Calculated properties

Formula	Space group	System	Theory	Remark	Result
SiH3I adsorbed on the ScSi (010) face terminated by scandium and silicon (c axis shortest, b axis longest)	-	-	rev-vdW-DF2	this method missed its lab check; a pose with a barely broken bond is lower; some starts fell apart, so it may be short-lived	binding energy to the surface (negative if bound) -1.88 eV; formation energy relative to SiH4(g), HI(g) and H2(g) -2.53 eV
β-Ga2O3 (C2/m) with I on 5.56% of the O sites (3.2×10²¹ cm⁻³)	-	periodic array of neutral dopants, site beside 3 Ga (1 of them tetrahedral), at the undoped r2SCAN lattice, no spin-orbit coupling	LAK on r2SCAN geometries	not checked against measurements	Fermi energy above the conduction band edge for jellium doping of the pure host to the same electron density 1.889 eV
Cu(100) clean surface	-	reaction MoCl5 → MoCl4* + Cl* (dissociative adsorption), surface cell area 1.01 nm²	r2SCAN+rVV10	-	change in zero-point energy on adsorption, before reaction 0.00 eV; zero-point vibrational energy (ZPVE) correction to the reaction energy of the product relative to the separated reactants -0.01 eV
polar orthorhombic HfO2 with Ti substituting for 12.5% of the cations	-	coherent with the (111) plane of the polar phase at +2% biaxial strain, in its own most stable orientation, one SQS supercell (Hf28Ti4O64)	r²SCAN	not checked against measurements	minimum pseudocubic lattice parameter 5.022 Å; intermediate edge length of the pseudocubic cell 5.061 Å; longest pseudocubic lattice constant 5.325 Å
palladium silicide	P-62m, No. 189	Nb dissolved, rich limits from the elemental reference phases or the onset of spontaneous vacancy formation, neglecting secondary compound phases	optB86b-vdW on r2SCAN geometries	not checked against measurements; a lower, disordered structure isn't counted; this route is in doubt	equilibrium E_a for interstitial diffusion from the ground-state site, Pd-rich 3.75 eV; equilibrium E_a for interstitial diffusion from the ground-state site, Si-rich 3.81 eV
wet-etch step in which aqueous HF2⁻ breaks the Mo-O bond of the MoO3 cluster model MoO2(OH)-OMoO2OH	-	+1 explicit H₂O, etchant 1 mol/L, metal coordinates the incoming group first	LC-ωPBE-D3(BJ)/SMD//B3LYP-D4	this method missed its lab check; the change with temperature is unreliable; the metal has fewer neighbors than in many solids, so may react far more easily than its film; the metal may hold too few waters; with so few waters the barrier may be far off; ωB97M-V's barriers on metals are below measured ones; forms with a further bridge, which can be much lower, were left out	lg(k/s⁻¹) per bond from Eyring theory at 80 °C and c(etchant) = 1 mol/L 8.2
tetragonal P42/nmc ZrO2 with Ge and Sn substituting 3.12% and 3.12% of the cations, respectively	-	cell and ions relaxed to zero stress, single Zr30GeSnO64 SQS cell	r2SCAN+rVV10	not checked against measurements	average high-frequency dielectric constant ε_∞ 5.05
amorphous Ga-Zn-O with Ga:Zn = 2:1	-	O atom (bonded to 3 Ga; 2.93 Å from the defect) at an O vacancy (charge 0; the missing O was bonded to 3 Ga; nearest metals Ga at 1.4 Å, Ga at 1.5 Å, Ga at 2.8 Å, Ga at 3.4 Å and Ga at 3.6 Å)	LAK on r2SCAN geometries	such values missed their lab check; a learned potential made the glass; includes a lasting rearrangement of the glass	C_Q(¹⁷O) 5.22 MHz
clean (100) surface of germanium with p(2×2) ordering of buckled dimers	-	surface Ge atom (bonded to 3 Ge, and to Hf of the adsorbate; 0.4 Å below the adsorbate-free surface's top heavy atom) beside the adsorbed product of the step Hf(NMe2)3* → Hf(NMe2)2* + NMe2* (earlier: Hf(NMe2)4 dissociates at its bond to NMe2), at a coverage of 0.78/nm²	r2SCAN on r2SCAN+rVV10 geometries	the product may have lower forms	ground-state Bader charge of Ge -0.34 e; Ge Bader charge (core-hole state, incl. hole charge) -0.60 e
α-quartz germanium oxide	-	N_O–Al_Ge pair, lowest-energy configuration for each charge state	DD-r2SCAN	the supercell may bias an open shell's anisotropy; not checked against measurements	slope of the defect formation energy versus biaxial strain in the (001) plane (tensile positive) for charge state 0 -38 meV/%; dE_f/dε for uniaxial stress ∥ [100] (ε > 0 in tension, q = 0, min. over orientations) -32 meV/%; highest slope of formation energy vs. tensile strain among defect orientations, uniaxial stress along [100], charge 0 12 meV/%
α-quartz SiO2	P3221	Al on Si's site next to interstitial Na, charge -1, spin 1/2, about C1 symmetry, nucleus: O with 1 Si at 1.65 Å, 1 Al at 1.72 Å and 1 Na at 2.19 Å, 1.65 Å from the atom with the most spin	HSE06	this charge is never the stable one	isotropic hyperfine interaction with the oxygen-17 nucleus -26.6 MHz; A_dip(¹⁷O) (A∥ = A_iso + 2A_dip) -3.39 MHz; quadrupolar coupling constant χ of oxygen-17 -4.51 MHz; EFG asymmetry (V_xx − V_yy)/V_zz 0.38; Voronoi atomic spin population ρ 0.025 electrons; l = 0 projected spin population in the atom's PAW sphere 0.003 electrons
clean InP(110) slab	-	surface P atom (bonded to 3 In, and to W of the adsorbate; 0.3 Å below the adsorbate-free surface's top heavy atom) beside the adsorbed product of the step WF6 → WF5* + F*, at a coverage of 0.68/nm²	r2SCAN on r2SCAN+rVV10 geometries	the product may have lower forms	ground-state Bader charge of P -0.91 e
amorphous In-Zn-O with In:Zn = 1:2	-	O atom (bonded to 2 In and 1 Zn at 2.02 to 2.12 Å), quenched sample no. 6, free of defects	r2SCAN with semicore states	such values missed their lab check; a learned potential made the glass	C_Q(¹⁷O) 4.50 MHz
wurtzite AlN	P63mc	Be on Al's site next to Zr on Al's site, charge +1, spin 1/2, about C1 symmetry, nucleus: Al with 4 N at 1.87 to 1.90 Å, 1.89 Å from the atom with the most spin, the higher in isotropic coupling's size of 2 such	DD-PBE0 on HSE06 geometries	the isotropic part lacks core polarization	a_iso(²⁷Al) -27.6 MHz; ²⁷Al anisotropic hyperfine constant b (A∥ = a + 2b) 1.08 MHz
interstitial O near the interface of HfSiO4 on Si(001)	-	0.5 Å into the Si from interface 2, the lower (001) face of Si against HfSiO4, bonded to 3 Si at charge +2, bonded to 2 Si at charge -2	TASK	one site in one model; shallow levels aren't counted	stable defect charge state q from VBM to CBM of Si 0.00 e
A-type lanthanum(III) oxide	-	V_O–Y_La pair, charge +1, spin 1/2, on the O site with 6 La at a mean 2.73 Å, about Cs symmetry, nucleus: La with 6 O at 2.30 to 2.70 Å, 4.11 Å from the atom with the most spin	r2SCAN on HSE06 geometries	the isotropic part lacks core polarization	isotropic HFCC for lanthanum-139 138 MHz; axial component T of the ¹³⁹La A-tensor (A∥ = a_iso + 2T) 21.5 MHz
(010)-oriented β-Ga2O3 with a hydroxylated surface (terminal OH: 5.8 × 10¹⁴ cm⁻², bridging OH: 5.8 × 10¹⁴ cm⁻²)	-	N atom (in H3N2; bonded to H and N, and to Ga of the surface; accepting an H bond from O) of the adsorbed product of the step OH* + N2H4 → NHNH2* + H2O, at a coverage of 0.73/nm²	r2SCAN ΔSCF on r2SCAN+rVV10 geometries	not checked against measurements; the product may have lower forms	ΔBE(N 1s) vs. N bonded to 2 H and N in N2H4(g) -2.31 eV; initial-state N 1s CLS vs. N with 2 H and one N as nearest neighbors in N2H4 vapor 0.09 eV; N 1s final-state shift vs. N with 2 H and one N as nearest neighbors in N2H4 vapor -2.40 eV
amorphous Ga-Zn oxide (Ga:Zn = 5:1)	-	Ga atom (with a share of the trapped electrons; neighbours O at 1.87, 1.97 and 2.02 Å; nearest metal Ga at 2.54 Å; 1.78 Å from the defect) at an O vacancy holding one H (charge -1; as H on metal; the missing O was bonded to 2 Ga and 1 Zn; nearest metals Ga at 1.4 Å, Ga at 1.8 Å, Zn at 2.8 Å, Ga at 3.2 Å and Ga at 3.3 Å)	HSE06 on r2SCAN geometries	such values missed their lab check; a learned potential made the glass; metals trap two of the electrons; the sign means little, as η is near 1	⁷¹Ga QCC (C_Q) -24.9 MHz; electric-field-gradient (EFG) asymmetry η 0.89
rutile TiO2 with 1 In for Ti and 1 V for Ti in 16 formula units	-	lowest arrangement found, stress-free, space group Cm, the ideal rutile cell's axes a ≤ b, single domain at 0 K and fixed strain	LDA	the same calculation in r2SCAN+rVV10 missed its lab check; the cell is polar, so this may be a frozen ferroelectric's response; undoped rutile TiO2 comes out much too soft	lowest principal value of the static dielectric constant κ 124; second-largest principal static dielectric constant 131; largest eigenvalue of the static dielectric tensor 208
zinc-blende Ge0.5Si0.5	-	Pt_i, ordered approximant, zero net defect charge	PBEsol	from a small supercell, whose images affect the defect strongly	platinum–silicon distance for the 3 closest silicon neighbors 2.39 Å; platinum–germanium distance for the 3 closest germanium neighbors 2.53 Å
clean Pt(110) surface	-	recoil ejection of Pt from the surface, Pt PKA (outermost, 7 Pt–Pt bonds to the surface), E_PKA = 6.973 eV at 0° to the outward normal, 0.87 nm² cell, 0 K, 1 trajectory	r2SCAN molecular dynamics	-	magnetization integrated over the atomic spheres of the Pt at 22.17 fs 0.42 Bohr magnetons; magnetization integrated over the atomic spheres of the Pt at 41.23 fs 0.55 Bohr magnetons; magnetization integrated over the atomic spheres of the Pt at 67.28 fs 0.72 Bohr magnetons; magnetization integrated over the atomic spheres of the Pt at 98.28 fs 0.70 Bohr magnetons; magnetization integrated over the atomic spheres of the Pt at 128.06 fs 0.68 Bohr magnetons; magnetization integrated over the atomic spheres of the Pt at 176.06 fs 1.35 Bohr magnetons
amorphous In-Zn-O with In:Zn = 5:1	-	Zn atom (bonded to 4 O; 3.24 Å from the defect) at interstitial H (charge -1; as a hydroxyl; nearest metals In at 2.4 Å, In at 2.7 Å, In at 2.8 Å, In at 2.8 Å and Zn at 3.2 Å)	LAK on r2SCAN geometries	such values missed their lab check; a learned potential made the glass; it may ionize in a larger cell; metals trap two of the electrons, and in HSE06 such forms are almost never as stable as charge +1; includes a lasting rearrangement of the glass	zinc-67 quadrupolar coupling C_Q -23.4 MHz
pentatitanium trisilicide	P63/mcm, No. 193	single Si self-diffusion hop by the vacancy mechanism, hop length 3.88 Å, hop vector (0, -0.39, 0.5) in units of the lattice vectors a, b, c	r²SCAN	not checked against measurements; not relaxed in its magnetic state; the jump passes through an intermediate minimum	energy barrier E_b 4.68 eV
near-interfacial V_O defect with one N atom added, a-HfO2 on a-SiO2, model #2	-	depth in a-HfO2 = 1.0 Å, relative to interface 1	r²SCAN	one site in one model; a lower structure may be missing; not checked against measurements	N binding energy at fixed charge state q = +2 (free-atom reference, positive = bound) 2.22 eV; energy gain on capture of a free N atom (positive if bound), Fermi level at the centre of the a-HfO2 gap 5.45 eV
amorphous phase of In-Ga-Zn-O with 2:1:3 cation stoichiometry	-	In atom (bonded to 6 O; to 5 O without the defect; 3.19 Å from the defect) at interstitial H (charge +1; as a hydroxyl; nearest metals Zn at 2.4 Å, Zn at 2.5 Å, Zn at 2.6 Å, Ga at 2.9 Å and Zn at 3.2 Å)	r²SCAN	not checked against measurements; a learned potential made the glass; includes a lasting rearrangement of the glass; without the cell's charged background, about 0.2 eV higher per unit of positive charge; with the core hole its sign may differ	In 1s binding energy shift in the initial-state approximation, relative to the In mean in the pristine film -0.23 eV; initial-state contribution to the In 1s binding energy shift, referenced to the same atom with no defect present -0.13 eV
Cu–CH3C(O)CHC(CH2)O bond cleavage in Cu(CH3C(O)CHC(CH2)O)*, giving Cu* and CH3C(O)CHC(CH2)O*, on Al/Cu-terminated η2-CuAl(001) (axes b < c < a)	-	-	RPBE//rev-vdW-DF2	this method puts whole depositions too far uphill	energy change of the surface reaction, each species adsorbed on its own -0.31 eV
free-standing La2O3 (0001) thin film of 6 cation layers (hexagonal, P-3m1)	-	hkl referred to a 3.9×3.9×6.1 Å cell, p(2×2) surface cell, clean surfaces, 1 Al substituting La per 53 Å², dopants at the film centre	r2SCAN+rVV10	not checked against measurements	mean change on doping in the bond vectors of cation layer 1, counted from the surface, mean of both faces 0.12 Å; mean change on doping in the bond vectors of cation layer 2, counted from the surface, mean of both faces 0.15 Å; mean change on doping in the bond vectors of cation layer 3, counted from the surface, mean of both faces 0.33 Å
amorphous In-Zn oxide (In:Zn = 1:5)	-	O atom (neighbours Zn at 2.02 Å (which has 3 O), Zn at 2.05 Å (4 O), Zn at 2.08 Å (4 O), Zn at 2.11 Å (4 O), Zn at 2.17 Å (4 O); 2.75 Å from the defect) at an O vacancy (charge 0; the missing O was bonded to 4 Zn; nearest metals Zn at 1.7 Å, Zn at 1.8 Å, Zn at 1.9 Å, Zn at 2.1 Å and Zn at 3.2 Å)	HSE06 ΔSCF on r2SCAN geometries	not checked against measurements; a learned potential made the glass; it may ionize in a larger cell	E_B(O 1s) − ⟨E_B(O 1s, defect-free film)⟩ 0.13 eV
O interstitial near the amorphous HfO2/monolayer MoS2 interface	-	0.4 Å into the monolayer MoS2 from interface 1, bonded to 3 Hf at charge +1, bonded to 3 Hf at charge -2	HSE06+D3(BJ)	one site in one model; its depth differs with its charge	total spin magnetic moment (q = -1) 1 Bohr magnetons; shortest bond length of the O atom, to Hf, charge state -1 2.152 Å; IAO charge of the O atom, charge state -1 -0.56 e; maximum Hirshfeld spin moment on a single atom (O), charge state -1 0.56 Bohr magnetons
one Se atom on free-standing graphene with a divacancy whose 4 rim atoms are replaced by O	-	-	transition-state theory on r2SCAN+rVV10	not checked against measurements; bonds of the sheet break open; the atom probably desorbs more easily than it passes; rough, by a factor of ten or more; no tunnelling	log_10[k(25 °C)/s⁻¹] for crossing the sheet-penetration barrier from the site where it lands -24.1; log₁₀ of the TST pre-exponential factor in s⁻¹ for through-sheet crossing from the landing site, 25 °C 11.9; log_10[k(400 °C)/s⁻¹] for crossing the sheet-penetration barrier from the site where it lands -4.0; log₁₀ of the TST pre-exponential factor in s⁻¹ for through-sheet crossing from the landing site, 400 °C 12.0
clean (1-102)-oriented α-Al2O3 surface	-	surface Al atom (bonded to 5 O, and to O of the adsorbate; 0.2 Å below the adsorbate-free surface's top heavy atom) beside intact adsorbed EtOH, at a coverage of 0.82/nm²	r2SCAN ΔSCF on r2SCAN+rVV10 geometries	-	Al 2p3/2 binding energy shift relative to the substrate peak 0.12 eV; Al 2p3/2 initial-state shift vs. the substrate line -0.09 eV; relaxation contribution to the Al 2p3/2 chemical shift with respect to the substrate peak 0.21 eV
Al3O3N with an amorphous structure	-	reaction Al-N + H2 → Al-H + H-N of one molecule with one Al-N bond, at one 2.04 Å bond picked for a low transition state, with the attacked Al bonded to 1 O and 3 N, and the leaving N to 4 Al at angles of 107°, 110° and 112° to the bond, with the molecule beside it, before it reacts	r2SCAN+rVV10	a learned potential made the glass	leaving-group distance d(Al–N_lg) at the attacked Al 2.07 Å; distance between the attacked Al and the attacking H of the molecule 2.54 Å; distance of the transferred hydrogen from the incoming molecule's attacking hydrogen 0.74 Å; distance between the leaving-group nitrogen and the transferring hydrogen 2.75 Å